formula & space group & case & functional & remark & result \\
\hline
cluster of 4 Ni atoms on the bare GaN(10$\bar{1}$0) surface & - & no chemical reaction with the support & PBEsol & the same calculation in r2SCAN+rVV10 missed its lab check & energy of the heaped or upright form less the flat-lying form 0.41 eV \\
phosphorus ingress at the stepped (211) face of iridium & - & 1.4 P/nm², most stable site at depth ≤ 2.15 Å → most stable site at 2.15–4.3 Å depth & r2SCAN+rVV10 on rescaled rev-vdW-DF2 geometries & not checked against measurements; a host atom moved far off its site; metastable, as a structure with a displaced host atom lies lower; the saddle leads to a state with a displaced host atom; not the effective barrier, as the route passes a lower minimum that would trap the atom & energy of the saddle point relative to the starting site (without zero-point energy) 3.21 eV \\
carborundum & No. 186 & interstitial Li at the (4,1) stacking fault on the (0001) plane, 4H polytype, Zhdanov stacking sequence running towards the silicon face, in the +1 charge state & PBEsol on rescaled r2SCAN geometries (VASP) & not checked against measurements; uncertain by about 0.005 eV from the potential step across the fault & segregation energy (on the lowest site near the fault's middle, negative if bound, from the side of the polar fault on which the guest's energy is lower) 0.009 eV \\
polar orthorhombic (Pca21) ZrO$_{2}$ with Pr on 12.5% of the cation sites and compensating vacancies on 3.12% of the O sites & - & stress-free, Zr$_{28}$Pr$_{4}$O$_{62}$ SQS supercell, one configuration & r2SCAN+rVV10 & the polar phase is strongly distorted & mean Bader charge of Pr 2.22 e; mean Bader charge of Zr 2.68 e; mean Bader charge of O -1.35 e \\
IGZO & No. 160 & substitutional H impurity at the O site, ordered crystal model, O site in a 1 Ga/3 Zn coordination shell, defect charge q = +1, N$_{def}$ = 1×10^20 cm^-3, phonon-electron scattering omitted & PBEsol (partly with r2SCAN force constants) + T-matrix and Boltzmann transport & the same calculation in r2SCAN missed its lab check on dopants that give free carriers; the defect's scattering is probably a little low; the real, disordered material conducts heat much less well & mean phonon-defect scattering rate from the force-constant change alone (0.5 THz) 0.0079 ns⁻¹; mean phonon-defect scattering rate from the force-constant change alone (1 THz) 0.19 ns⁻¹; mean phonon-defect scattering rate from the force-constant change alone (1.5 THz) 1.8 ns⁻¹ \\
rock-salt-structured SrO with Sr-site Ba substitution (1 in 16 f.u.) & - & pseudocubic axes with a ≤ b ≤ c, stress-free Im-3m structure & r2SCAN+rVV10 & this method missed its lab check & soft-mode frequency along a 191 cm-1; soft-mode frequency along b 191 cm-1; soft-mode frequency along c 191 cm-1; soft-mode share of the ionic permittivity along a 0.10; soft-mode share of the ionic permittivity along b 0.10; soft-mode share of the ionic permittivity along c 0.10 \\
clean (0001)-oriented α-Al$_{2}$O$_{3}$ surface & - & O atom (bonded to W, and to Al of the surface) of intact adsorbed WOCl4, coverage 0.73 × 10¹⁴ cm⁻² & r2SCAN on r2SCAN+rVV10 geometries & partly dissociated, with a bond stretched by over 18%; at best metastable, as a reacted form is lower; a bond of the surface opens; less sure, as electrons probably drifted into a level that the hole pulls down & Bader charge of O (with the core hole, counting its charge) -0.67 e; adsorbate's gain of Bader electrons with the core hole (which overstates the charge transfer) 0.26 \\
wurtzite zinc monoxide & - & substitutional Co impurity at the Zn site, 1×10^20 uncharged defects per cm³, each with 3 unpaired electrons, mean over directions & PBEsol (partly with r2SCAN force constants) + T-matrix and Boltzmann transport & the same calculation in r2SCAN missed its lab check; leaves out scattering by the defect's spin or reorientation; the change in the bonds probably reaches beyond the atoms calculated; sensitive to a small gap between the defect's levels & lattice thermal conductivity at 300 K (with only the defect's mass change) 46.2 W/(m K); lattice thermal conductivity at 300 K (with only the defect's force-constant change) 45.0 W/(m K) \\